Simulation summary

PET-MAD (a learned potential, unrelaxed) run on B_Ge substitutional defect with 1 Ti, 1 Ge and 2 Si nearest neighbors at site 3 in plane 3 of Si0.5Ge0.5/a-Ti0.62(Si,Ge)0.38 interface sample 3 finished: segregation energy E_seg from the bulk = 0.441 eV
OrbMol (a learned potential, on PBE0 structures) run on the insertion of AlBr into H3Si-SiH3 finished: insertion activation energy ΔE‡ = 136.05 kJ/mol, energy change of the reaction = -57.91 kJ/mol, S–T splitting of the inserting fragment = 117.28 kJ/mol